Computed values

1. InGaZnO4 with an amorphous structure, O atom (bonded to 1 In, 1 Ga and 2 Zn at 1.88 to 2.23 Å), defect-free, quenched sample 3: HSE06 on r2SCAN geometries (remark: such values missed their lab check; a learned potential made the glass) ¹⁷O quadrupole coupling C_Q (eQV_zz/h) -2.99 MHz
2. tetragonal (P42/nmc) ZrO2 with Sn on 6.25% of the cation sites and uncompensated vacancies on 3.12% of the O sites, stress-free, one quasi-random Zr30Sn2O62 cell: HSE06 on r2SCAN+rVV10 geometries (remark: not checked against measurements) theoretical bandgap energy (counting any defect levels) 3.76 eV
3. H2O adsorbed on Ru(0001) precovered with 1 ML H in fcc hollows, coverage 0.99 per nm², intact: r2SCAN+rVV10 deformation energy of the surface 0.01 eV, molecular deformation energy on adsorption 0.00 eV, adsorbate-surface interaction energy E_int at the adsorbed geometry -0.19 eV, E_c^nl contribution to E_ads -0.10 eV, ZPE change on adsorption 0.03 eV, top harmonic vibrational wavenumber of the adsorbate 3876 1/cm
4. interstitial Cu in amorphous La2Si2O7, charge -1, Fermi level at mid-gap, mean over cells' lowest sites: DD-PBE0 on r2SCAN geometries (remark: not checked against measurements; a learned potential made the glass) solution energy relative to a free copper atom 0.40 eV
5. homogeneous gas reaction in which HfCl4 and Al(C2H5)3 swap ligands to yield Hf(C2H5)Cl3 and Al(C2H5)2Cl: r2SCAN-D4//ωB97X-D3(BJ) (remark: not checked against measurements) Δ_rH(298 K) 7.3 kJ mol⁻¹
6. amorphous SiO2 with 4.1 OH per nm², reaction O-H* + SiMe3(NMe2) → O-SiMe2(NMe2)* + CH4 (first ligand exchange), 1.45 nm² cell: RPBE//r2SCAN+rVV10 (remark: not checked against measurements; one patch of a glass that a learned potential made) E_ads before reaction (negative = bound) 0.14 eV, reaction energy from separated reactants to separated products -1.08 eV, reaction energy at the most stable site found, from separated reactants to separated products -1.35 eV, product-complex energy relative to the separated reactants (products adsorbed, not yet desorbed) -0.83 eV, energy cost of desorbing the gaseous product from the surface -0.25 eV
7. gaseous InCl2(NSi2H6), name: dichloro(disilylamido)indium: binary-encounter-Bethe (BEB) theory on Hartree-Fock orbitals with an ωB97M-V threshold (remark: not checked against measurements) σ_ion (total, electron impact, 10 eV) 0.0173 Å², σ_ion (total, electron impact, 12 eV) 0.294 Å², σ_ion (total, electron impact, 15 eV) 2.17 Å², σ_ion (total, electron impact, 20 eV) 6.83 Å², σ_ion (total, electron impact, 30 eV) 13.1 Å², σ_ion (total, electron impact, 50 eV) 18.0 Å²
8. bare AlN(10-10), surface Al atom (bonded to 3 N, and to C of the adsorbate; 0.1 Å above the adsorbate-free surface's top heavy atom) beside intact adsorbed C2H4, coverage 1.08 per nm²: HSE06 ΔSCF on r2SCAN+rVV10 geometries (remark: its lab check passed, but had no case like this; its calibration, in a metal, may not carry over) Al 2p3/2 BE (vs. E_vac of the adsorbate-free surface, one-point calibration to experiment) 77.49 eV
9. amorphous In-Ga-Zn-O (In:Ga:Zn = 2:1:1), In atom (bonded to 5 O at 2.05 to 2.26 Å) (the higher in coupling of 2 such), defect-free, quenched sample 3: LAK on r2SCAN geometries (remark: such values missed their lab check, which had only other elements; a learned potential made the glass) ¹¹⁵In quadrupolar coupling constant C_Q 184 MHz
10. gaseous tris(dimethylamido)bismuth (Bi(NMe2)3), C atom (bonded to 3 H and N; one of 6 alike), isolated molecule: PBEsol ΔSCF on r2SCAN+rVV10 geometries (remark: its lab check passed, but lacked some of these elements) C 1s core-electron binding energy (CEBE) relative to vacuum after calibration to a single measured line 290.77 eV, C 1s CLS relative to C coordinated to 4 H in an isolated CH4 molecule -0.07 eV
11. solid Zn(C9H16NO)2 (C9H16NO has SMILES CCCCN=C(C)C=C(C)[O-]), molecular crystal, space group P-1, 2 formula units per primitive cell: PBE0-D4//rev-vdW-DF2 (remark: the same calculation in rev-vdW-DF2 missed its lab check on differences between like compounds) electronic sublimation energy (no vibrational corrections) 128.2 kJ mol⁻¹, molar sublimation enthalpy Δ_subH_m(298 K) 124.1 kJ mol⁻¹, change in D4 dispersion energy on sublimation (static, gas minus crystal) 137.2 kJ mol⁻¹
12. gas-phase dissociative electron attachment e⁻ + AgCp → Ag + Cp⁻: PBE0-D3(BJ)//ωB97X-D3(BJ) (remark: not checked against measurements) thermochemical threshold E_th(0 K) -0.30 eV
13. amorphous Ga-Zn oxide (Ga:Zn = 1:5), Zn atom (neighbours O at 1.91, 1.95 and 2.01 Å; H at 1.66 Å; nearest metal Ga at 2.76 Å; 1.5 Å from the defect) at an O vacancy holding one H (charge +1; as H on metal; the missing O was bonded to 1 Ga and 3 Zn; nearest metals Zn at 1.5 Å, Zn at 2.1 Å, Zn at 2.1 Å, Ga at 2.4 Å and Zn at 3.4 Å): LAK ΔSCF on r2SCAN geometries (remark: not checked against measurements; a learned potential made the glass; without the cell's charged background, about 0.2 eV higher per unit of positive charge) Zn 2p XPS binding energy shift vs. the mean over Zn atoms in the defect-free film 0.67 eV
14. initially bare Si0.5Ge0.5(100), with buckled dimers (p(2×2)), after adsorbing 16.3 F per nm², removal of one surface atom as GeF(g), 1.23 nm² cell: r2SCAN+rVV10 (remark: not checked against measurements; a rebuilt layer, which a real surface needn't reach; an upper bound; one random arrangement of the alloy) removal energy at the easiest site found, with any ligands taken from the surface 3.36 eV
15. the reaction Pt(MeCp)* + H* → Pt* + MeCpH* on Pt(111), MeCpH: 1-methylcyclopentadiene: rev-vdW-DF2 (remark: this method missed its lab check) E_act vs. separately adsorbed reactants 1.17 eV
16. isolated slab with 8 metal-atom layers built from bulk ferroelectric Pca21 ZrO2 in the (101) orientation, polar axis c, with 1 × (OH⁻ added on the positive face and H⁺ added on the negative face) per 37 Å² cell: r2SCAN+rVV10 (remark: not checked against measurements; sensitive to the arrangement of H) E_vac(P+ face) − E_vac(P− face) 0.05 eV, change in ionization potential relative to the bare film (from the bulk VBM, averaged over both surfaces) -0.58 eV
17. gas-phase formation of Zn(SiH3)Cl and HCl from ZnCl2 and SiH4 by silylation: CCSD(T)//ωB97X-D3(BJ) (remark: not checked against measurements; its basis overbinds saddles with such heavy atoms, so the barrier is probably too low) enthalpy of activation at 298 K (singlet pathway, from separated reactants) 156.9 kJ mol⁻¹
18. F-atom loss on electron ionization of gaseous SiHFBr2 (products: SiHBr2⁺ + F + 2 e⁻): CCSD(T)//ωB97X-D3(BJ) (remark: not checked against measurements) thermochemical threshold E_th(0 K) 14.16 eV
19. Ni(CH3C(O)CHC(CH2)O)* on Ni/Si-terminated NiSi(111): rev-vdW-DF2 minimum adsorbate–surface Ni–Si distance 2.25 Å, minimum Ni-Ni bond length between adsorbate and surface 2.52 Å, minimum adsorbate–surface C–Si distance 1.98 Å, minimum adsorbate–surface O–Si distance 1.72 Å, longest C-C bond length in the adsorbate 1.51 Å, maximum C-O bond length within the adsorbate 1.33 Å
20. gaseous MoCl3Br2⁻, triplet, anion of: dibromotrichloromolybdenum: B2GP-PLYP-D3(BJ)//ωB97X-D3(BJ) (remark: the singlet is spin-contaminated, so the true gap is probably about twice this) ΔE_elec(singlet − triplet) 0.45 eV
21. (2×1) Si(100) with one hydrogen atom chemisorbed on each atom of the surface dimers, etch step (*O)(*Si)(*SiH)SiF + HF(g) + H2O(g) → (*Si)(*SiH)SiF2···*OH + H2O(g) (HF adding across the Si-O back bond, with H2O as the proton's relay; O inserted in one of its back bonds), 1.18 nm² cell: HSE06-D3(BJ)//r2SCAN+rVV10 with a CCSD(T) cluster correction (remark: not checked against measurements) E_coads (both molecules before reaction, negative when bound) -0.76 eV, reaction energy from separated reactants to separated products 0.59 eV, adsorbed product complex energy with respect to the isolated reactants -0.10 eV
22. NH2/NH-terminated amorphous Si3N4 (4.3 NH2/nm², 4.3 NH/nm²), reaction CHO2* + H* → HCOOH at a full inhibitor layer of HCOOH (bound by HCOOH + NH2* → CHO2* + NH3; 4.3 per nm²), 1.16 nm² cell: transition-state theory on HSE06-D3(BJ)//r2SCAN+rVV10 (remark: r2SCAN+rVV10 missed its lab check on layers' densities and losses; its edge-sharing tetrahedra may be unusually reactive; no saddle was found; one patch of a glass that a learned potential made; the loss may only thin the layer; the slab has a lower form; with estimated vibrations) log10(r_net / s⁻¹) per site at 150 °C, competing reactions neglected -38.9, log10(r_net / s⁻¹) per site at 250 °C, competing reactions neglected -28.3, log10(r_net / s⁻¹) per site at 350 °C, competing reactions neglected -21.1, log10(r_net / s⁻¹) per site at 450 °C, competing reactions neglected -15.9
23. YB2C2 (space group P4/mbm, No. 127), r2SCAN structure: r2SCAN + spin-orbit coupling + Boltzmann transport with a constant mean free path (remark: not checked against measurements) Δρ_⊥/ρ_0 (orbital, averaged over three axes, Bλ = 100 T·nm) 2.1 %, Δρ_⊥/ρ_0 (orbital, averaged over three axes, Bλ = 1000 T·nm) 39 %, orbital contribution to the longitudinal magnetoresistance at Bλ = 100 T nm, averaged over x, y and z 0.20 %, orbital contribution to the longitudinal magnetoresistance at Bλ = 1000 T nm, averaged over x, y and z 5.0 %
24. amorphous In-Ga-Zn oxide (In:Ga:Zn = 2:1:3), Zn atom (neighbours O at 1.87, 1.98, 1.98 and 2.06 Å; nearest metal Zn at 2.60 Å; 4.36 Å from the defect) at interstitial H (charge 0; as H on metal; nearest metals Zn at 1.7 Å, Zn at 1.8 Å, Zn at 2.1 Å, Zn at 3.5 Å and Ga at 3.5 Å): DFT (r2SCAN) (remark: a learned potential made the glass; the structure isn't a minimum in HSE06; the isotropic part lacks core polarization; this form is never the stable one in HSE06) isotropic ⁶⁷Zn hyperfine coupling constant -31.4 MHz, smallest-magnitude ⁶⁷Zn A-tensor principal component -26.2 MHz, zinc-67 principal hyperfine parameter A of intermediate magnitude -27.3 MHz, ⁶⁷Zn hyperfine principal value (largest in magnitude) -40.7 MHz
25. In-substituted SrTiO3 perovskite (2 In replacing Ti, 1 O vacancy, 4-f.u. cell), lowest arrangement found, stress-free, space group Cm, pseudocubic axes a ≤ b ≤ c: PBEsol on r2SCAN+rVV10 geometries (remark: not checked against measurements) average Born effective charge of Ti along the a axis 4.91 e, mean Born charge of titanium in the b direction 4.50 e, mean Z*_cc(Ti) 4.99 e, average Born effective charge of O along the a axis -2.51 e, mean Born charge of oxygen in the b direction -2.33 e, mean Z*_cc(O) -2.42 e
26. gas-phase dissociative electron attachment e⁻ + Ti(OMe)3 → Ti(OMe)2⁻ + OCH3: CCSD(T)//ωB97X-D3(BJ) (remark: not checked against measurements) thermochemical threshold E_th(0 K) 4.26 eV
27. Re (rhenium) (space group P63/mmc, No. 194), H diffusing interstitially: RPBE on rescaled r2SCAN geometries (remark: the same calculation in r2SCAN missed its lab check on activation energies) migration barrier for 3D diffusion without ZPE correction 0.69 eV, ZPE-corrected 3D migration barrier (ZPE from r2SCAN) 0.76 eV
28. O atom loss from gas-phase TaOCl2⁻ to give TaCl2⁻: ωB97M-V//ωB97X-D3(BJ) (remark: not checked against measurements; a ground state's spin is unsure) fragmentation energy at 0 K 8.29 eV
29. NO adsorbed on bare rutile TiO2(110), coverage 0.87 per nm², intact: RPBE-D3//r2SCAN+rVV10 (remark: not checked against measurements; depends on the slab's thickness) E_ads (negative for stable adsorption) -0.38 eV
30. Ge-H oxidation of Ge(OH)3-H by H2O2(aq), 3 further explicit waters, etchant at 1 mol/L, multistep oxidation: r2SCAN-D4/SMD//B3LYP-D4 (remark: this method missed its lab check) Gibbs free energy of the reactant complex relative to the separated reactants at 25 °C 15.0 kJ mol⁻¹, free energy of TS1 with respect to the isolated reactants at 25 °C (Ge–O formation with 2 H transfers) 55.8 kJ mol⁻¹, ΔG(separated reactants → intermediate adduct) at 25 °C 54.1 kJ mol⁻¹, TS2 free energy at 25 °C referenced to infinitely separated reactants (H-O bond making, Ge-H and O-O bond breaking) 91.9 kJ mol⁻¹, ΔG_PC relative to isolated reactants (T = 25 °C) -362.2 kJ mol⁻¹
31. tetragonal (P42/nmc) ZrO2 with Sn on 6.25% of the cation sites and uncompensated vacancies on 1.56% of the O sites, stress-free, one quasi-random Zr30Sn2O63 cell: DFT (LDA) (remark: the same calculation in r2SCAN+rVV10 missed its lab check) total energy relative to the ferroelectric orthorhombic phase (Pca21) 1.1 meV per formula unit
32. aqueous species Ni(CH3O3S)(H2O)5⁺, octahedral, triplet, ligand bound by 1 sulfuryl O; ligand, in any protonation state: methanesulfonate: B3LYP-D4/C-PCM with 12 explicit outer waters mean bond length from Ni to the ligand's sulfuryl O 2.108 Å, mean bond length ⟨Ni–O_w⟩ 2.096 Å, hydrogen-bond number N_HB (donor: solute, acceptor: outer waters) 9, n_HB accepted from outer-shell waters 6